Cd2HgZnSeS3 [Pmm2] was studied in optB88-vdW (remark: doubtful: it includes the strain energy of another functional's geometry), where its energy of formation equals -0.59 eV/atom.
cubic double perovskite Ba₂ScTaO₆ was studied in r2SCAN (remark: without LO-TO splitting), where its top optical phonon equals 816 cm-1.
Within r2SCAN+D3(BJ), Bi₃SbTe₄Br₄ [Cm] is found to have a mean electron mass of 0.51 m_e.
Cs2Ag2Cd2Te3Se [C2] was studied in r2SCAN-L (remark: doubtful), where its hole mass (harmonic mean over directions) equals 0.537 m_e.
As measured, VB (Cmcm) has a resistivity of 35 μΩ cm (approximate) and a resistivity of 35 μΩ cm (293 K). Within r2SCAN, VB [I41/amd] is found to have a resistivity from phonons at 300 K (in the basal plane) of 13.69 μΩ cm, a resistivity from phonons at 300 K (along c) of 12.42 μΩ cm, an electron-phonon coupling constant λ of 0.233 and an electrons' mean free path at 300 K of 11.11 nm.
Within r2SCAN, LiO [P6̄2m] (+2% uniaxial strain along [1-100]) is found to have a mean lattice thermal conductivity at 300 K of 7.453 W/(m K), a lattice thermal conductivity across the c axis at 300 K of 6.413 W/(m K), a lattice thermal conductivity along the c axis at 300 K of 9.532 W/(m K) and a mean lattice thermal conductivity at 300 K with a single isotope of each element of 7.486 W/(m K).
Within PBEsol, D019 Zr₃Al is found to have a lowest optical phonon at the zone centre (negative if imaginary) of 87.80 cm⁻¹.
Within PBEsol, RbHBrI [Pm] is found to have a mean electron mass of 0.36 m_e.
Ru₂Co₂Ni [P2/m] was studied in rVV10, where its computed band gap equals 0.00 eV.
Within r2SCAN, TaWCo₆ [P4/mmm] is found to have an energy of formation of 0.03 eV/atom.
Within r2SCAN, NiSnO₃ [R3̄] (-2.25% uniaxial strain along [11-20], other dimensions held) (remark: without LO-TO splitting) is found to have a top optical phonon of 649 cm-1.
Within SevenNet-0 (machine-learned potential), Li3AsSe4 [P-43m] is found to have a volume of 24.6 Å³/atom.